First-principles data

Zn9Mn3(PO4)8 (space group P-1) by r2SCAN+U => minimum phosphorus–oxygen bond distance d_min 1.52 Å, minimum zinc–oxygen bond distance d_min 1.93 Å, minimum manganese–oxygen bond distance d_min 2.08 Å
RbLi₂VSe₄ (space group I-42m) by r2SCAN+rVV10 => minimum vanadium–selenium bond distance d_min 2.28 Å, minimum lithium–selenium bond distance d_min 2.67 Å, minimum rubidium–selenium bond distance d_min 3.34 Å
Ce₆PaS₁₂ (space group R-3) by r2SCAN+rVV10 => minimum protactinium–sulfur bond distance d_min 2.63 Å, minimum cerium–sulfur bond distance d_min 2.77 Å
Sc₂Zr₂Zn (space group I4/mmm) by r²SCAN => minimum scandium–zinc bond distance d_min 2.91 Å, Zr–Zr nearest-neighbor distance 3.21 Å
Cu₃Al (space group Pm-3n) by r²SCAN => Cu–Cu nearest-neighbor distance 2.30 Å, minimum copper–aluminum bond distance d_min 2.58 Å
NASICON-type CsZr₂(PO₄)₃ by r²SCAN => minimum phosphorus–oxygen bond distance d_min 1.53 Å, minimum zirconium–oxygen bond distance d_min 2.08 Å, minimum cesium–oxygen bond distance d_min 3.09 Å
ErHg₂ (space group P6/mmm) by r²SCAN => Hg–Hg nearest-neighbor distance 2.80 Å, minimum erbium–mercury bond distance d_min 3.28 Å
BaNi₂F₈ (space group C2) by r2SCAN+U => minimum nickel–fluorine bond distance d_min 1.77 Å, minimum barium–fluorine bond distance d_min 2.69 Å
Na₅AuAs₂ (space group R-3m) by r²SCAN => minimum gold–arsenic bond distance d_min 2.48 Å, minimum sodium–arsenic bond distance d_min 2.93 Å, minimum sodium–gold bond distance d_min 3.10 Å, Na–Na nearest-neighbor distance 3.15 Å
FeCo2Pd6 (space group C2/m) by r²SCAN => minimum iron–cobalt bond distance d_min 2.47 Å, minimum iron–palladium bond distance d_min 2.52 Å, minimum cobalt–palladium bond distance d_min 2.60 Å
Ti₂RhPd₂ (space group Cmcm) by r²SCAN => minimum titanium–palladium bond distance d_min 2.61 Å, minimum titanium–rhodium bond distance d_min 2.74 Å
CrB₃ (space group R-3m) by r²SCAN => B–B nearest-neighbor distance 1.70 Å, minimum chromium–boron bond distance d_min 2.23 Å
BaMg2AuGa (space group I4mm) by r²SCAN => minimum gold–gallium bond distance d_min 2.63 Å, minimum magnesium–gold bond distance d_min 2.82 Å, minimum barium–gallium bond distance d_min 3.58 Å
LaPt₃Ga₄ (space group P4/mmm) by r²SCAN => minimum platinum–gallium bond distance d_min 2.54 Å, minimum lanthanum–platinum bond distance d_min 3.29 Å
Zr₂V₃Co (space group Amm2) by r²SCAN => minimum vanadium–cobalt bond distance d_min 2.40 Å, V–V nearest-neighbor distance 2.51 Å, minimum zirconium–vanadium bond distance d_min 2.83 Å, minimum zirconium–cobalt bond distance d_min 2.90 Å
Cs2CaVBr6 (space group R-3m) by r2SCAN+U+rVV10 => minimum vanadium–bromine bond distance d_min 2.63 Å, minimum calcium–bromine bond distance d_min 2.81 Å, minimum cesium–bromine bond distance d_min 3.85 Å
Ca₂RuRh₃Si₄ (space group P-4m2) by r²SCAN => minimum rhodium–silicon bond distance d_min 2.36 Å, minimum ruthenium–silicon bond distance d_min 2.36 Å, minimum calcium–silicon bond distance d_min 3.17 Å
PdCuGa5 (space group C2/c) by r²SCAN => minimum copper–gallium bond distance d_min 2.45 Å, minimum palladium–gallium bond distance d_min 2.49 Å
C₆H₁₀ (space group P-1) by r2SCAN+rVV10 => minimum carbon–hydrogen bond distance d_min 1.09 Å
Tl₄AgSn₃Br₁₂ (space group Im-3m) by r2SCAN+rVV10 => minimum silver–bromine bond distance d_min 2.76 Å, minimum tin–bromine bond distance d_min 2.79 Å, minimum thallium–bromine bond distance d_min 3.94 Å
Hf₆CuC₄ (space group Cmcm) by r²SCAN => minimum hafnium–carbon bond distance d_min 2.24 Å, minimum hafnium–copper bond distance d_min 2.61 Å
SrSnS₂ (space group P2₁/c) by r2SCAN+rVV10 => minimum tin–sulfur bond distance d_min 2.57 Å, minimum strontium–sulfur bond distance d_min 3.00 Å
FrSb (space group P2₁2₁2₁) by r2SCAN+rVV10 => Sb–Sb nearest-neighbor distance 2.86 Å, minimum francium–antimony bond distance d_min 3.85 Å
NiFe(BO₃)₂ (space group R-3) by r2SCAN+U => minimum boron–oxygen bond distance d_min 1.37 Å, minimum iron–oxygen bond distance d_min 2.00 Å, minimum nickel–oxygen bond distance d_min 2.03 Å